Calculated properties

- Sn2Cu5Ti (#123): DFT (r2SCAN) electric field gradient (EFG) Vzz at titanium nuclei -0.33 ×10²¹ V/m², titanium electric field gradient (EFG) asymmetry parameter 0.00, magnitude of the Ti quadrupole coupling constant 1.95 MHz, highest zero-field quadrupole resonance frequency of the Ti nuclei 0.418 MHz
- Sc8Ge3Te4Se (#166): DFT (r2SCAN) electric field gradient (EFG) Vzz at germanium nuclei 0.72 ×10²¹ V/m², germanium electric field gradient (EFG) asymmetry parameter 0.06, magnitude of the Ge quadrupole coupling constant 3.43 MHz, highest zero-field quadrupole resonance frequency of the Ge nuclei 0.571 MHz, electric field gradient (EFG) Vzz at selenium nuclei -0.81 ×10²¹ V/m², selenium electric field gradient (EFG) asymmetry parameter 0.00
- InPt2Mg4Si (#187): DFT (r2SCAN) electric field gradient (EFG) Vzz at indium nuclei 30.5 ×10²¹ V/m², indium electric field gradient (EFG) asymmetry parameter 0.00, magnitude of the In quadrupole coupling constant 569 MHz, highest zero-field quadrupole resonance frequency of the In nuclei 94.9 MHz, electric field gradient (EFG) Vzz at silicon nuclei 4.11 ×10²¹ V/m², silicon electric field gradient (EFG) asymmetry parameter 0.00
- Li2CoP4O12 (C2/c): r2SCAN+U electric field gradient (EFG) Vzz at lithium nuclei -0.175 ×10²¹ V/m², lithium electric field gradient (EFG) asymmetry parameter 0.79, magnitude of the Li quadrupole coupling constant 0.170 MHz, highest zero-field quadrupole resonance frequency of the Li nuclei 0.093 MHz, electric field gradient (EFG) Vzz at cobalt nuclei 9.81 ×10²¹ V/m², cobalt electric field gradient (EFG) asymmetry parameter 0.31
- Al5Co2Zr (#139): DFT (r2SCAN) electric field gradient (EFG) Vzz at zirconium nuclei 0.69 ×10²¹ V/m², zirconium electric field gradient (EFG) asymmetry parameter 0.00, magnitude of the Zr quadrupole coupling constant 2.92 MHz, highest zero-field quadrupole resonance frequency of the Zr nuclei 0.876 MHz, electric field gradient (EFG) Vzz at cobalt nuclei -2.84 ×10²¹ V/m², cobalt electric field gradient (EFG) asymmetry parameter 0.00
- TiF3 (C2/c): r2SCAN+U electric field gradient (EFG) Vzz at titanium nuclei 7.28 ×10²¹ V/m², titanium electric field gradient (EFG) asymmetry parameter 0.39, magnitude of the Ti quadrupole coupling constant 43.5 MHz, highest zero-field quadrupole resonance frequency of the Ti nuclei 9.17 MHz
- RuCoNb (#194): DFT (r2SCAN) electric field gradient (EFG) Vzz at niobium nuclei 2.74 ×10²¹ V/m², niobium electric field gradient (EFG) asymmetry parameter 0.00, magnitude of the Nb quadrupole coupling constant 21.2 MHz, highest zero-field quadrupole resonance frequency of the Nb nuclei 3.53 MHz, electric field gradient (EFG) Vzz at cobalt nuclei 6.37 ×10²¹ V/m², cobalt electric field gradient (EFG) asymmetry parameter 0.00
- In2Pd2Ca3 (#57): DFT (r2SCAN) electric field gradient (EFG) Vzz at palladium nuclei 9.79 ×10²¹ V/m², palladium electric field gradient (EFG) asymmetry parameter 0.69, magnitude of the Pd quadrupole coupling constant 156 MHz, highest zero-field quadrupole resonance frequency of the Pd nuclei 43.5 MHz
- NaTl2AlBr6 (P-3m1): r2SCAN+rVV10 electric field gradient (EFG) Vzz at sodium nuclei -0.35 ×10²¹ V/m², sodium electric field gradient (EFG) asymmetry parameter 0.00, magnitude of the Na quadrupole coupling constant 0.891 MHz, highest zero-field quadrupole resonance frequency of the Na nuclei 0.446 MHz, electric field gradient (EFG) Vzz at thallium nuclei -0.68 ×10²¹ V/m², thallium electric field gradient (EFG) asymmetry parameter 0.00
- SnRu2Sc (#123): DFT (r2SCAN) electric field gradient (EFG) Vzz at scandium nuclei 0.68 ×10²¹ V/m², scandium electric field gradient (EFG) asymmetry parameter 0.00, magnitude of the Sc quadrupole coupling constant 3.64 MHz, highest zero-field quadrupole resonance frequency of the Sc nuclei 0.779 MHz, electric field gradient (EFG) Vzz at ruthenium nuclei -3.58 ×10²¹ V/m², ruthenium electric field gradient (EFG) asymmetry parameter 0.00
- GaNiHf (#190): DFT (r2SCAN) electric field gradient (EFG) Vzz at hafnium nuclei 10.5 ×10²¹ V/m², hafnium electric field gradient (EFG) asymmetry parameter 0.75, magnitude of the Hf quadrupole coupling constant 857 MHz, highest zero-field quadrupole resonance frequency of the Hf nuclei 173 MHz, electric field gradient (EFG) Vzz at gallium nuclei 2.97 ×10²¹ V/m², gallium electric field gradient (EFG) asymmetry parameter 0.99
- LaAgAl3 (I-4m2): DFT (r2SCAN) electric field gradient (EFG) Vzz at lanthanum nuclei 4.61 ×10²¹ V/m², lanthanum electric field gradient (EFG) asymmetry parameter 0.00, magnitude of the La quadrupole coupling constant 22.9 MHz, highest zero-field quadrupole resonance frequency of the La nuclei 4.92 MHz, electric field gradient (EFG) Vzz at silver nuclei -5.64 ×10²¹ V/m², silver electric field gradient (EFG) asymmetry parameter 0.00